First-principles data

ordered Ta0.5Nb0.5As (#44), Vac_Nb^0, in-plane biaxial strain of -2.4%, (001)-oriented ({001} in the tetragonal setting), supercell size 36 atoms by DFT (PBEsol) => computed energy separation between the highest filled and lowest empty states 0.000 eV
Ga4PAs2Sb (P3m1) by DFT (r2SCAN) => computed energy separation between the highest filled and lowest empty states 0.000 eV
In6AlPSb6 (#1) by MS-B86bl => computed energy separation between the highest filled and lowest empty states 0.173 eV
ordered Ga0.875Al0.125As (#156), Se_As (site 7 of 8), 12.5% Se substitution by DFT (PBEsol) => computed energy separation between the highest filled and lowest empty states 0.000 eV
C (Fd-3m), Ni substituting for C, 1 in 54 by hybrid DFT (HSE06) => computed energy separation between the highest filled and lowest empty states 0.000 eV
SrAuP (#194), Ni_Au, site fraction 1/8 by hybrid DFT (HSE06) => computed energy separation between the highest filled and lowest empty states 0.000 eV
Ga5SnP2As2Sb2 (#8), widely separated impurity pair by DFT (r2SCAN) => computed energy separation between the highest filled and lowest empty states 0.000 eV
ZnMnSiO5 (P-1), neutral O vacancy (site 5 of 5), 32-atom cell by hybrid DFT (HSE06) (remark: not the ground state) => computed energy separation between the highest filled and lowest empty states 2.219 eV, total spin moment ms of the cell 14 Bohr magnetons, highest spin magnetic moment among all atomic sites 3.432 Bohr magnetons